Computed values

Calculations on Al2SbAsO6 (R3) with an optimally tuned hybrid (PBE-based, with a spin-orbit correction) yield a calculated difference between the minimum direct gap and the fundamental gap with the optimally tuned hybrid functional of 0.67 eV.

Calculations on tetragonal BiMg2K2Sb (P4/nmm) with an optimally tuned hybrid (PBE-based, with a spin-orbit correction) yield a calculated difference between the minimum direct gap and the fundamental gap with the optimally tuned hybrid functional of 0.00 eV.

With an optimally tuned hybrid (PBE-based, with a spin-orbit correction), we obtain for trigonal Bi2Ba3Si3O12 (P-3) a calculated difference between the minimum direct gap and the fundamental gap with the optimally tuned hybrid functional of 0.25 eV.

Calculations on tetragonal PtNa2H4 (I4/mmm) with an optimally tuned hybrid (PBE-based, with a spin-orbit correction) yield a calculated difference between the minimum direct gap and the fundamental gap with the optimally tuned hybrid functional of 0.00 eV.

Calculations on vacancy-ordered double perovskite Cs2TeCl6 (Fm-3m) with an optimally tuned hybrid (PBE-based, with a spin-orbit correction) yield a calculated difference between the minimum direct gap and the fundamental gap with the optimally tuned hybrid functional of 0.24 eV.

With an optimally tuned hybrid (PBE-based), we obtain for orthorhombic MgSiO3 (Pna2_1) a calculated difference between the minimum direct gap and the fundamental gap with the optimally tuned hybrid functional of 0.00 eV, an optimally tuned αSR of 37.8 % and a second central moment of the Wannier function used in the tuning procedure of 0.82 Å².

Calculations on cubic KRbBr2 (Fm-3m) with an optimally tuned hybrid (PBE-based, with a spin-orbit correction) yield a calculated difference between the minimum direct gap and the fundamental gap with the optimally tuned hybrid functional of 0.08 eV.

With an optimally tuned hybrid (PBE-based, from PBEsol's permittivity), we obtain for monoclinic HoCs3O3 (C2/m) (permittivity: PBEsol) (remark: 4f levels left out) a calculated difference between the minimum direct gap and the fundamental gap with the optimally tuned hybrid functional of 0.04 eV, an optimally tuned αSR of 23.9 % and a second central moment of the Wannier function used in the tuning procedure of 1.65 Å².

With an optimally tuned hybrid (PBE-based, with a spin-orbit correction), we obtain for cubic MgCsF3 (Pm-3m) a calculated difference between the minimum direct gap and the fundamental gap with the optimally tuned hybrid functional of 0.00 eV.

Calculations on orthorhombic BiLaO2Te (Cmcm) with an optimally tuned hybrid (PBE-based, with a spin-orbit correction) yield a calculated difference between the minimum direct gap and the fundamental gap with the optimally tuned hybrid functional of 0.18 eV.

Calculations on tetragonal In2MgSe4 (I-42m) with an optimally tuned hybrid (PBE-based, with a spin-orbit correction) yield a calculated difference between the minimum direct gap and the fundamental gap with the optimally tuned hybrid functional of 0.00 eV.

With an optimally tuned hybrid (PBE-based, with a spin-orbit correction), we obtain for orthorhombic TcTiS2Br2 (Imm2) a calculated difference between the minimum direct gap and the fundamental gap with the optimally tuned hybrid functional of 0.05 eV.

With an optimally tuned hybrid (PBE-based, with a spin-orbit correction), we obtain for matlockite-type BaIF (P4/nmm) a calculated difference between the minimum direct gap and the fundamental gap with the optimally tuned hybrid functional of 0.00 eV.

With an optimally tuned hybrid (PBE-based), we obtain for rhombohedral AlNaS2 (R-3m) a calculated difference between the minimum direct gap and the fundamental gap with the optimally tuned hybrid functional of 0.57 eV, an optimally tuned αSR of 33.3 % and a second central moment of the Wannier function used in the tuning procedure of 2.01 Å².

Calculations on dolomite-type SrMgC2O6 with an optimally tuned hybrid (PBE-based, with a spin-orbit correction) yield a calculated difference between the minimum direct gap and the fundamental gap with the optimally tuned hybrid functional of 0.21 eV.

Calculations on triclinic VZn3SiN5 (P1) with an optimally tuned hybrid (PBE-based, with a spin-orbit correction) yield a calculated difference between the minimum direct gap and the fundamental gap with the optimally tuned hybrid functional of 0.41 eV.